amorphous In-Ga-Zn-O (In:Ga:Zn = 1:1:2), Zn atom (neighbours O at 1.87, 1.90 and 1.96 Å; nearest metal In at 2.80 Å; 2.21 Å from the defect) at an O vacancy with one H 3.1 Å away (charge 0; as H on metal; the missing O was bonded to 2 Ga and 1 Zn; the metals nearest to the vacant site are In at 1.9 Å, Zn at 2.2 Å, Ga at 2.7 Å, In at 3.0 Å and Ga at 3.1 Å)
functional: r2SCAN
remark: not checked against measurements; a learned potential made the glass; it may ionize in a larger cell; the isotropic part lacks core polarization; this form is never the stable one in HSE06
Fermi contact term a_iso for ⁶⁷Zn: 54.4 MHz
smallest-magnitude principal component of the zinc-67 hyperfine interaction: 48.6 MHz
⁶⁷Zn hyperfine coupling Ayy (intermediate-magnitude principal value): 50.3 MHz
largest-magnitude principal value of the ⁶⁷Zn hyperfine tensor: 64.2 MHz

Q³ α-cristobalite SiO2(101) surface (4.9 SiOH nm⁻²), gain peak (mostly the antisymmetric deformation of CH3 bonded to N) in the infrared difference spectrum (after less before, reacting groups only, field normal to the surface, 20 cm-1 line width) of the step O-HfCl3* + MeNH2 → O-HfCl2(NHMe)* + HCl (earlier: HfCl4 binds at O-H and loses Cl as HCl), 1.6 nm² cell
functional: r²SCAN+rVV10
remark: not checked against measurements; the product may have lower forms
height-matched single-line IR intensity gained per simulation cell: 6.8 km/mol

gas-phase ligand-exchange reaction SiCl(CH3)3 + GeH4 → SiH(CH3)3 + GeH3Cl
functional: transition-state theory with Eckart tunneling on CCSD(T)//ωB97X-D3(BJ)
remark: not checked against measurements; its basis overbinds saddles with such heavy atoms, so the barrier is probably too low
log₁₀[k∞(100 °C)/(cm³ molec⁻¹ s⁻¹)]: -44.0
log₁₀[k∞(200 °C)/(cm³ molec⁻¹ s⁻¹)]: -37.4
log₁₀[k∞(300 °C)/(cm³ molec⁻¹ s⁻¹)]: -33.1
log₁₀[k∞(400 °C)/(cm³ molec⁻¹ s⁻¹)]: -30.0

bare ZrN(100), ordered monolayer of the phosphonic acid C18H39O3P (R-PO(OH)2 → RPO3H* + ½ H2, R = octadecyl), 4.77 molecules per nm², 1 per cell
functional: rev-vdW-DF2
remark: not checked against measurements
energy change per molecule on reaction of the gas with the uncoated surface (negative if energy is released): -5.26 eV
energy change per unit area on reaction of the gas with the uncoated surface (negative if energy is released): -25.1 eV/nm²
work function of the unfunctionalized surface: 2.73 eV

cobalt aluminide in Pm-3m, in tension along [211], other stresses relaxed
functional: r2SCAN
remark: run without spin, though a magnetic state lies lower at the highest stress
relative change in volume ΔV/V0 under 15% tensile strain: 8.0 %
relative change in volume ΔV/V0 under 17.5% tensile strain: 8.9 %
relative change in volume ΔV/V0 under 20% tensile strain: 9.7 %
relative change in volume ΔV/V0 under 22.5% tensile strain: 10.3 %

glassy Ga2O3, Ga atom (neighbours O at 1.86, 1.89 and 1.92 Å; nearest metal Ga at 2.82 Å; 3.09 Å from the defect) with the most spin in its sphere at an O vacancy holding one H (charge 0; as H on metal; the missing O was bonded to 3 Ga; nearest metals Ga at 1.8 Å, Ga at 2.3 Å, Ga at 2.8 Å, Ga at 3.1 Å and Ga at 3.6 Å)
functional: LAK on r²SCAN geometries
remark: not checked against measurements; a learned potential made the glass; the isotropic part lacks core polarization; this form is never the stable one in HSE06
⁶⁹Ga isotropic HFC constant: 3904 MHz
⁶⁹Ga principal hyperfine coupling (smallest in magnitude): 3826 MHz
principal ⁶⁹Ga hyperfine coupling constant of intermediate magnitude: 3828 MHz
largest-magnitude principal component of the gallium-69 hyperfine interaction: 4058 MHz

a-InGaO (In:Ga = 1:5), O atom (bonded to 3 Ga; 3.23 Å from the defect) at an O vacancy (charge 0; the missing O was bonded to 3 Ga; nearest metals Ga at 1.5 Å, Ga at 1.5 Å, Ga at 3.4 Å, Ga at 3.7 Å and Ga at 3.7 Å)
functional: LAK on r²SCAN geometries
remark: such values missed their lab check; a learned potential made the glass; includes a lasting rearrangement of the glass
¹⁷O quadrupole coupling constant (C_Q): 5.41 MHz

clean Pd(111), N atom (bonded to 2 C, and to Pd of the surface) of intact adsorbed pyridine, coverage 0.95 per nm²
functional: r²SCAN+rVV10
N–C bond length: 1.38 angstrom
adsorbate–substrate bond distance d(N–Pd): 2.14 angstrom
perpendicular height above the outermost heavy atom of the adsorbate-free substrate: 2.1 angstrom

titanium on Ni sites in the NiAl(110) / Si-terminated 3C-SiC(111) coincidence interface, one solute atom per 1.16 nm², matched at 10:14 surface cells, rotated by 10.9°, SiC strained by 1.4% and -0.6%
functional: RPBE
remark: the same calculation in r2SCAN missed its lab check; an idealized interface, with no sites tried inside the SiC
Rice-Wang change in cleavage work per impurity atom (negative when embrittling), impurity left on the NiAl side of the cleaved interface: 1.39 eV

transition structure for formation of SiH2(CH3)2 and Al(CH3)2Cl via gas-phase ligand exchange of SiH2ClCH3 with Al(CH3)3, singlet path
functional: ωB97X-D3(BJ)
imaginary frequency magnitude: 288 1/cm
silicon–aluminum interatomic distance for the additional bond joining the reactants: 2.84 angstrom
MBO(Si–Al) for the additional bond between reactants 1 and 2: 0.15
net Hirshfeld charge on the first reactant moiety: 0.05 e

isolated neutral Lu–Pb diatomic system, lowest electronic state found, head-on collision, by centre-of-mass energy
functional: scalar-relativistic MP2
remark: not checked against measurements
r_min at 300 eV: 1.020 angstrom

magnesium oxide, N on the O site neighboring Na on the Mg site (N_O–Na_Mg), charge -1, spin 1/2, about C4v symmetry, nucleus: N with 5 Mg at 2.10 to 2.12 Å and 1 Na at 2.21 Å, part of the defect and with the most spin
functional: r²SCAN on HSE06 geometries
remark: in a test radical the isotropic part was over 25% off the all-electron value
isotropic ¹⁴N hfcc: 38.5 MHz
dipolar hyperfine coupling T of ¹⁴N (A∥ = A_iso + 2T): 37.5 MHz

Zn2SnO4 (P4122) with Ce replacing 6.25% of the Zn atoms, i.e. 1.5×10²¹ Ce atoms per cm³, periodic array of neutral dopants, site beside 4 O, at the undoped r2SCAN lattice, site symmetry 2, no spin-orbit coupling
functional: LAK on r²SCAN geometries
remark: the same calculation in HSE06 missed its lab check
computed doping-induced band gap change between the host-like band edges: 0.161 eV

cubic scandia in Ia-3, N interstitial (N_i)
functional: r2SCAN
remark: the spin is unsure; a lower state may be missing
unpaired electron number in the q = +3 state: 0.0
unpaired electron number in the q = +2 state: 1
unpaired electron number in the q = 0 state: 1
unpaired electron number in the q = -1 state: 0.0
local magnetic moment on the N atom in charge state +2, within its PAW sphere: 0.46 Bohr magnetons
local magnetic moment on the N atom in charge state 0, within its PAW sphere: 0.39 Bohr magnetons

initially bare Rh(100), after adsorbing 7.0 H per nm², 1.15 nm² cell
functional: r²SCAN+rVV10
remark: its electronic state is in doubt; this method missed its lab check on level shifts
work function: 5.48 eV
work function change relative to the unmodified surface: 0.28 eV

ZrO2:Y (12.5 cat%) in the monoclinic P21/c phase with compensating V_O on 3.12% of sites, clamped to the polar phase's (001) plane at +2% biaxial strain, in its own lowest orientation, one quasi-random Zr28Y4O62 cell
functional: HSE06 on r²SCAN+rVV10 geometries
remark: not checked against measurements; a more distorted form of the stress-free polar phase is lower
highest occupied electronic level measured from that of the polar Pca2_1 film, with energies lined up at the anions: -0.03 eV
conduction band edge relative to that of the polar Pca21 film, with levels aligned at the anions: 0.11 eV

inward migration of chlorine at the aluminum-terminated θ-CuAl2(001) surface, 1.4 Cl atoms/nm², from its most stable site up to 2.15 Å deep to that 2.15 to 5 Å deep
functional: BEEF-vdW + harmonic transition-state theory on rescaled rev-vdW-DF2 geometries and vibrations
remark: not checked against measurements
rate constant at 200 °C expressed as log₁₀(k/s⁻¹): 5.7
rate constant at 300 °C expressed as log₁₀(k/s⁻¹): 6.9
rate constant at 400 °C expressed as log₁₀(k/s⁻¹): 7.8

wurtzite GaN in P63mc, Fe on Ga's site next to Ge on Ga's site, charge +1, spin 5/2, about Cs symmetry, nucleus: Ga with 4 N at 1.94 to 1.95 Å, 3.18 Å from the atom with the most spin, mean of 2 alike
functional: DD-PBE0 on HSE06 geometries
remark: the sign means little, as η is near 1
⁶⁹Ga quadrupole coupling constant: 3.67 MHz

reaction Pt(CH3)2(cod)(g) + 10 O2(g) → Pt(s) + 10 CO2(g) + 9 H2(g), cod: 1,5-cyclooctadiene
functional: RPBE//rev-vdW-DF2
remark: this method missed its lab check, putting depositions too far uphill
reaction energy from total electronic energies: -38.28 eV
free energy change of the reaction at 200 °C, 1 bar of each gas: -44.10 eV
free energy change of the reaction at 300 °C, 1 bar of each gas: -45.03 eV
free energy change of the reaction at 400 °C, 1 bar of each gas: -45.98 eV

a-InZnO (In:Zn = 5:1), In atom (bonded to 5 O; 3.49 Å from the defect) at two interstitial H from a split H2 (charge 0; as one H on metal and a hydroxyl; the metals nearest to either H are In at 1.8 Å, Zn at 2.3 Å, In at 2.6 Å, In at 2.8 Å and In at 3.2 Å)
functional: HSE06 on r²SCAN geometries
remark: such values missed their lab check, which had only other elements; a learned potential made the glass
nuclear quadrupole interaction constant C_Q(¹¹⁵In): 196 MHz

bulk solid phase of FeF3 in R-3c, etch reaction FeF3(s) + 3 HCl(g) → FeCl3(g) + 3 HF(g)
functional: HSE06-D3(BJ)//r²SCAN+rVV10
remark: only r2SCAN+rVV10 has a lab check's verdict
overall reaction energy per atom removed: 1.53 eV

amorphous gallium tin zinc oxide (Ga:Sn:Zn = 1:2:4 in atomic ratio) with interstitial hydrogen
functional: HISS
remark: a learned potential made the glass; not checked against measurements
site-to-site standard deviation of the +1/-1 thermodynamic transition level: 0.26 eV
site-to-site variation (standard deviation) of the +1/-1 level, after any energetically favorable hop at each charge: 0.26 eV
RMS deviation of the transition level E(+1/-1) from its site average (only the hydride considered at q = -1): 0.18 eV

interstitial H near the interface of pseudomorphic In0.5Ga0.5As on InP(001), 8.9 Å into the In0.5Ga0.5As from interface 1, bonded to 1 As at charge +1, bonded to 1 Ga at charge -1
functional: TASK
remark: one site in one model; shallow levels aren't counted
most stable defect charge state with the Fermi energy at the valence-band maximum of In0.5Ga0.5As: 1 e
stable charge state at the CBM of In0.5Ga0.5As: -1 e

polar orthorhombic (Pca21) HfO2 with Gd on 6.25% of the cation sites and compensating vacancies on 1.56% of the O sites, (111) film at 0% biaxial strain, one quasi-random Hf30Gd2O63 cell, uniform polarization reversal with the polar and spacer layers swapping roles
functional: r²SCAN+rVV10
mean displacement of the anion sublattice relative to the cation sublattice: 0.540 angstrom
effective charge of an anion over its travel: -1.94 e